DFT results

Ca2MnSbO6 (C2/m), neutral manganese-on-calcium antisite defect, supercell of 40 atoms; hybrid DFT (HSE06) (remark: not the ground state); calculated widest gap near the Fermi level 2.551 eV; calculated gap between filled and empty levels 2.551 eV; net spin moment of the cell 21 μB; largest spin moment on one atom 4.422 μB
Cr2InCl6 (P-31m); DFT-PBEsol (remark: doubtful: differences from other cells or methods may come from unequal k-meshes, smearings or other settings); largest spin moment on one atom 3.151 μB
La6Te3SeS2(010) slab (C2/m), film thickness 12.9 Å; DFT (r2SCAN); density of states within about 0.2 eV of the Fermi level 0.569 states/eV per atom
IrB3 (P6_3/mmc), neutral iridium vacancy, supercell of 32 atoms; DFT (LDA); density of states within about 0.4 eV of the Fermi level 0.320 states/eV per atom
Hf2Ti4SiGeO16 (Immm); LDA+U (remark: doubtful: it includes the strain energy of another functional's geometry); energy of mixing from HfTi2GeO8 and HfTi2SiO8 in the Cmmm structure 2.539 meV/atom
BaTiNiAs2 (I-4m2), neutral arsenic vacancy, 25-atom cell, chemical potentials of the pure elements; MACE-MPA-0 (machine-learned potential); formation energy 2.97 eV
Cu11Al(10-10) slab (P-62m), film thickness 11.4 Å; r2SCAN+D3(BJ); work function 4.42 eV
LuIrAl (P-62m), (10-10) surface, 17.9 Å film; DFT (r2SCAN); surface energy 1.74 J/m²
BaSr2TaN3 (Amm2); LAK (remark: doubtful); hole mass (harmonic mean over directions) 1.141 m_e
Cd3ZnS3Te (P1); DFT (r2SCAN); volume 26.1 Å³ per atom
Zn8S3Se3Te2 (P3m1); hybrid DFT (HSE06); calculated widest gap near the Fermi level 1.307 eV; calculated gap between filled and empty levels 1.307 eV
TaAlSi(0001) slab (P3_212), film thickness 11.2 Å; DFT (r2SCAN); mean distance to the nearest neighbour 2.622 Å; distance between the film's outermost nuclei 8.958 Å; shortest distance between two atoms 2.606 Å